Calculated properties

nickel atom replacing iridium at the Σ3 [1-10](111) symmetric tilt grain boundary in IrAl of CsCl type, one solute atom per 0.62 nm² | r2SCAN meta-GGA (remark: not checked against measurements) | segregation energy at the most stable site, relative to a substitutional site in bulk IrAl (negative = favorable segregation) -0.26 eV